DFT results

At the vdW-DF2 level, a (100) film of Ca2AgIn (about 10 Å thick ({110} on the underlying cubic axes)) shows a work function of 3.44 eV.

At the PBEsol level, the (100) surface of InGa3AlP5 (Imm2) (5.9 Å film) shows a mean distance to the nearest neighbour of 2.369 Å, a distance between the film's outermost nuclei of 4.501 Å and a shortest distance between two atoms of 2.331 Å.

At the PET-OMAD-S (machine-learned potential) level, ScSeS (C2/m) shows a volume of 21.5 Å³ per atom.

According to r2SCAN, a neutral P vacancy (site 2 of 3) in GaAl5P3As3 (Pm) (24-atom cell, from the pure elements) has a formation energy of 4.41 eV.

According to PBEsol, NiAs-type TiS has a density of states within about 0.4 eV of the Fermi level of 0.554 states/eV per atom.

According to BEEF-vdW, the Sb_V defect in VMoN2 (P-6m2) (1 in 9) (remark: doubtful: it includes the strain energy of another functional's geometry) has a substitution energy of 6.41 eV.

At the PBEsol level, Ni substituting for Pt (11-fold site) in Pt2Si (P31m) (1 in 18) shows a density of states within about 0.4 eV of the Fermi level of 0.214 states/eV per atom.

At the HSE06 level, a neutral K vacancy (site 2 of 2) in K2YBiS4 (P2/m) (32-atom cell) shows a calculated widest gap near the Fermi level of 2.733 eV and a calculated gap between filled and empty levels of 0.000 eV.

According to PBEsol+DMFT, the Ge_Fe^0 defect in CaMnFeGe2 (I-4m2) (25-atom cell) has a largest lasting moment of a d shell in the paramagnet of 3.022 μB and a largest instantaneous moment of a d shell of 3.295 μB.

According to rVV10, ZnS (C222) has a density of 4.376 g/cm³, a mean distance to the nearest neighbour of 2.406 Å and a mean distance from Zn to its 2 nearest neighbours of 2.406 Å. When ZnS (phase not stated) is measured, the density is 4.05 g/cm³.

At the HSE06 level, a two-dimensional (2D) nanosheet of Pt3NiO8 (R-3m) (1 layer) (remark: doubtful: it includes the strain energy of another functional's geometry) shows a formation energy of -0.49 eV per atom.

According to N12, the V_As^0 defect (site 3 of 3) in InGa6P4As3 (Cm) (42-atom cell, from the pure elements) (remark: doubtful: it includes the strain energy of another functional's geometry) has a formation energy of 3.48 eV.

At the r2SCAN level, PtPd12In3 (P4/mmm) shows a lattice constant a of 3.967 Å and a lattice constant c of 15.96 Å.

According to WC, LaAuAl3Ga3 (P4mm) has a density of states within about 0.4 eV of the Fermi level of 0.264 states/eV per atom.

At the r2SCAN level, a (11-20)-oriented slab of Y2PtTe (about 10 Å thick (on the ordered crystal's own axes), with Sn for the outermost Pt) shows a density of states within about 0.2 eV of the Fermi level of 0.728 states/eV per atom.

According to HSE06, a (010)-oriented surface of BaRh2Si2 (P21/c) (13.3 Å film) has a work function of 3.44 eV.